r2SCAN+rVV10 gives Fd-3m SrPd2(111) on P21/c MoO2(100), fit 3 a work of separation of 1.56 J/m², a shortest distance across of 2.45 Å and a contact potential of -1.48 eV.
r2SCAN+rVV10 predicts that TiO(001) grown on TiSi₂(001) (Fddd) has a work of separation of 2.66 J/m², a shortest distance across of 2.11 Å and a contact potential of -0.747 eV.
r2SCAN+rVV10 predicts that ZrTe₃(001) grown on CaPtO₃(010) (remark: this method failed a lab check: work of separation) has a work of separation of 0.882 J/m².
r2SCAN+rVV10 predicts that P63/mmc Ti2AlN(0001) on Pm-3m CoGa(110), fit 2 has a work of separation of 4.73 J/m², a shortest distance across of 2.45 Å and a contact potential of -0.142 eV.
r2SCAN+rVV10 gives SiC(110) (F4̄3m) grown on La₂Zr₂O₇(110) a work of separation of 1.37 J/m², a shortest distance across of 1.67 Å and an interface dipole of 1.50 eV.
r2SCAN+rVV10 predicts that Li(110) in contact with Mo₂C(101) has a work of separation of 2.41 J/m², a work of adhesion (at most twice the metal's surface energy) of 1.10 J/m², a contact angle of 0 degrees and a spacing of 1.59 Å.
r2SCAN+rVV10 predicts that LaCuOS(102) grown on GaAs(110) has a work of separation of 0.916 J/m², a shortest distance across of 1.93 Å and an interface dipole of -0.993 eV.
r2SCAN+rVV10 gives Fm-3m NaI(100) on P4/nmm BaHCl(001) a work of separation of 0.513 J/m², a shortest distance across of 2.74 Å and an interface dipole of 0.0285 eV.
r2SCAN+rVV10 predicts that MoB(001) grown on Mg(101̄0) has a work of separation of 2.46 J/m², a shortest distance across of 2.19 Å and a contact potential of 1.07 eV.
r2SCAN+rVV10 gives P63/mmc K3As(10-10) on P63/mmc WSe2(0001), fit 2 a work of separation of 0.306 J/m², a shortest distance across of 3.16 Å and an interface dipole of -1.89 eV.
r2SCAN+rVV10 gives LiO(112̄0) grown on cubic CdSe(110) a work of separation of 0.605 J/m², a shortest distance across of 2.30 Å and an interface dipole of -1.20 eV.
r2SCAN+rVV10 predicts that Pt(100) grown on ZrH₂(101) has a work of separation of 4.52 J/m², a shortest distance across of 2.62 Å and a contact potential of 2.00 eV.
r2SCAN+rVV10 predicts that Ca₃WO₆(001) grown on Ge(100) has a work of separation of 1.52 J/m², a shortest distance across of 1.86 Å and an interface dipole of -2.39 eV.
r2SCAN+rVV10 gives SrSnO₃(010) grown on AlInP₂(001) [zincblende (100)], lattice match 3 a work of separation of 1.55 J/m², a shortest distance across of 2.18 Å and an interface dipole of -0.0511 eV.
r2SCAN+rVV10 gives I4/mmm Mn2Au(001) on Pm-3m HoHg(100) a work of separation of 3.54 J/m², a shortest distance across of 2.81 Å and a contact potential of 1.32 eV.
r2SCAN+rVV10 predicts that Ta₅Si₃(101) grown on SrAg₅(0001), lattice match 2 has a work of separation of 2.62 J/m², a shortest distance across of 2.62 Å and a contact potential of -0.315 eV.
r2SCAN+rVV10 gives Pm-3m MgPd(100) on R-3 Zn2SiO4(11-20) (remark: this method failed a lab check: work of separation) a work of separation of 1.94 J/m².
r2SCAN+rVV10 gives P42/mnm TaO2(100) on P42/nmc HfO2(100), fit 2 (remark: this method failed a lab check: work of separation) a work of separation of 1.70 J/m².
r2SCAN+rVV10 gives R-3 CaSnO3(10-14) on P42/mnm SnO2(100), fit 2 a work of separation of 1.74 J/m², a shortest distance across of 2.05 Å and an interface dipole of -1.03 eV.
r2SCAN+rVV10 predicts that As₂Te₃(001) grown on K₂SnCl₆(110) has a work of separation of 0.144 J/m², a shortest distance across of 3.19 Å and an interface dipole of 0.00833 eV.
r2SCAN+rVV10 predicts that Mg₂Sn(111) grown on RbDyO₂(0001) has a work of separation of 0.173 J/m², a shortest distance across of 3.72 Å and an interface dipole of 1.15 eV.
r2SCAN+rVV10 gives SiS₂(110) grown on SrO(100) a work of separation of 0.232 J/m², a shortest distance across of 2.94 Å and an interface dipole of 0.192 eV.
r2SCAN+rVV10 predicts that Pb(001) in contact with ZrC(001) has a work of separation of 1.10 J/m², a work of adhesion (at most twice the metal's surface energy) of 0.933 J/m², a contact angle of 0 degrees and a spacing of 2.44 Å.
r2SCAN+rVV10 gives Rh₂P(110) grown on CaZrO₃(100) (remark: this method failed a lab check: work of separation) a work of separation of 1.37 J/m².